Q: What does rev-vdW-DF2 give for NH$_{2}$NH on Ru(0001) with 1.3 dmpd nm⁻² preadsorbed (1.59 nm² cell, dmpd: 2,4-dimethylpentadienyl)?
A: The total net Bader charge summed over the adsorbate atoms is -0.31 e, the change in work function due to adsorption is -0.41 eV and the maximum harmonic vibrational wavenumber of the adsorbate is 3337 cm^-1.

Q: What does rev-vdW-DF2 give for Ir(C2H4)2(acac) adsorbed on Ir(111) precovered with 2.5 acac per nm² (1.61 nm² cell, acac: acetylacetonate)?
A: The total net Bader charge summed over the adsorbate atoms is 0.00 e, the change in work function due to adsorption is -0.16 eV and the maximum harmonic vibrational wavenumber of the adsorbate is 3102 cm^-1.

Q: What does rev-vdW-DF2 give for SiH$_{2}$Cl$_{2}$ at Si-terminated WSi$_{2}$(112) (tetragonal polymorph) precovered by 4.0 N(CH$_{3}$)$_{2}$ per nm² (lateral cell area: 1.24 nm²)?
A: The total net Bader charge summed over the adsorbate atoms is -0.01 e, the change in work function due to adsorption is 0.14 eV and the maximum harmonic vibrational wavenumber of the adsorbate is 2227 cm^-1.